Simulation summary

ZnO (P63mc), (0001) surface, wurtzite structure, 20.9 Å slab, with a stepped cut in a cell of 6.48 × 6.48 Å at 60°, on one of the slab's two faces, for the O atom 0.25 Å below the outermost atom; r2SCAN (remark: may depend on the slab's thickness); partial charge from Bader analysis -1.20 e; shortest oxygen-zinc distance 1.866 Å